{"compound": "tetragonal Al2Fe2DyB", "space_group": "P4/mmm, tetragonal", "method": "r2SCAN", "density [g/cc]": 6.43, "decomposition energy (negative if stable) [meV atom⁻¹]": 83, "N(EF) [per eV per atom]": 0.47}
{"compound": "hexagonal Ho5Si3C", "space_group": "P63/mcm, hexagonal", "system": "(10-11) surface", "method": "r2SCAN", "remark": "perhaps lowered by a distortion", "γ_surf [J/m^2]": 1.20}
{"compound": "orthorhombic Zr2HfC2", "space_group": "Fddd, orthorhombic", "system": "(013) surface", "method": "r2SCAN", "work function Φ [eV]": 3.44}
{"compound": "rhombohedral ordered Hf0.5Ti0.5C", "space_group": "R-3m, rhombohedral", "system": "start: r²SCAN", "method": "G0W0 from r2SCAN", "Z(EF) from r2SCAN-based G0W0": 0.71, "G0W0/r2SCAN relative band narrowing at EF [%]": -3, "occupied bandwidth from G₀W₀ on top of r²SCAN [eV]": 6.12}
{"compound": "tetragonal V2HgCeO8", "space_group": "I-4m2, tetragonal", "method": "r2SCAN", "volume expansion upon Li insertion [%]": 6.7, "average lithium insertion voltage [V]": 2.63, "avg. E_bind per interstitial Li atom [eV]": 2.63, "inserted Li per f.u.": 1, "decomposition energy after filling with lithium (negative if stable) [meV atom⁻¹]": 76}
{"compound": "wurtzite aluminum nitride", "system": "substitutional cobalt impurity at the aluminum site (Co_Al)", "method": "r2SCAN, against HSE06's band edges", "donor CTL below the CB minimum [eV]": 4.39, "energy of the defect's acceptor level (E_VBM = 0) [eV]": 2.51, "deepest defect level measured from the nearest band edge [eV]": 2.51}
{"compound": "monoclinic Ga2Au2Te3Se", "space_group": "C2, monoclinic", "system": "(110) surface", "method": "r2SCAN+rVV10", "γ_surf [J/m^2]": 0.31}
{"compound": "orthorhombic W2Nb3B6", "space_group": "Cmmm, orthorhombic", "method": "r2SCAN", "enthalpy of formation [eV atom⁻¹]": -0.67}